Calculated properties

DFT-r2SCAN predicts that BiYLaO2 (I4mm) has a R at λ = 450 nm of 18 %, a R at λ = 550 nm of 11 %, a R at λ = 633 nm of 51 % and a R at λ = 650 nm of 55 %.
DFT-r2SCAN gives Ca2Au3Sb (Pmm2) a R at λ = 450 nm of 43 %, a R at λ = 550 nm of 38 %, a R at λ = 633 nm of 50 % and a R at λ = 650 nm of 51 %.
DFT-r2SCAN gives Ag2Au9Al4 (P-3m1) a R at λ = 450 nm of 63 %, a R at λ = 550 nm of 77 %, a R at λ = 633 nm of 81 % and a R at λ = 650 nm of 81 %.
DFT-r2SCAN predicts that Ni6Sc2B (R-3m) has a R at λ = 450 nm of 51 %, a R at λ = 550 nm of 57 %, a R at λ = 633 nm of 61 % and a R at λ = 650 nm of 62 %.
DFT-r2SCAN gives Ni4YbAs2 (P42/mnm) a R at λ = 450 nm of 44 %, a R at λ = 550 nm of 52 %, a R at λ = 633 nm of 52 % and a R at λ = 650 nm of 53 %.
DFT-r2SCAN predicts that Ga2Rh2Ca (P4/nmm) has a R at λ = 450 nm of 57 %, a R at λ = 550 nm of 59 %, a R at λ = 633 nm of 63 % and a R at λ = 650 nm of 63 %.
DFT-r2SCAN predicts that Ga4Rh2Ba3 (C2/m) has a R at λ = 450 nm of 49 %, a R at λ = 550 nm of 49 %, a R at λ = 633 nm of 49 % and a R at λ = 650 nm of 49 %.
DFT-r2SCAN predicts that ScZrCuGa (F-43m) has a R at λ = 450 nm of 45 %, a R at λ = 550 nm of 45 %, a R at λ = 633 nm of 51 % and a R at λ = 650 nm of 52 %.